Calculated properties

Sr3Th2ZrAs6 (space group C2/m) / r²SCAN+rVV10 / principal EFG component Vzz at the Th site: 4.31 ×10²¹ V/m² / EFG asymmetry parameter η at the Th site: 0.03 / absolute value of eQV_zz/h at the thorium nucleus: 324 MHz / highest Th NQR frequency: 97.2 MHz / principal EFG component Vzz at the Zr site: -0.129 ×10²¹ V/m² / EFG asymmetry parameter η at the Zr site: 0.72
tetragonal Tl₂CuPdF₆ (space group I4/mmm, no. 139) / r²SCAN shifted to the HSE06 gap / n∞: 1.99 / ε∞: 3.98 / optical constant n at 589 nm: 2.10 / long-wavelength birefringence: 0.077 / Δn at 589 nm: 0.103 / Abbe value: 10